Simulation summary

cubic TaV in Pm-3m, SL with (m, n) = (1, 1)
functional: vdW-DF3-opt2
volume: 15.5 Å3/atom